Calculated properties

Within HISS, an interstitial H defect in the near-interface region of an amorphous SiO$_2$/monolayer MoS$_2$ stack (depth 0.4 Å in 1L-MoS$_2$ (from interface 1), 1 O neighbours at q = +1, 1 S neighbours at q = -1) (remark: one site in one model; the same calculation in HSE06 missed its lab check) is found to have a transition level above valence band of monolayer MoS2 (0/-1) of 1.88 eV.